Computed values

At the r²SCAN level, Ir (iridium) (Fm-3m) (in uniaxial strain normal to (100), lateral lattice held) shows a distance between the Ir-Ir neighbours that the load stretches most (at 0% tensile strain) of 2.718 Å, a distance between the Ir-Ir neighbours that the load stretches most (at 1.2% tensile strain) of 2.734 Å, a distance between the Ir-Ir neighbours that the load stretches most (at 3% tensile strain) of 2.759 Å, a distance between the Ir-Ir neighbours that the load stretches most (at 6% tensile strain) of 2.800 Å and a distance between the Ir-Ir neighbours that the load stretches most (at 9% tensile strain) of 2.843 Å.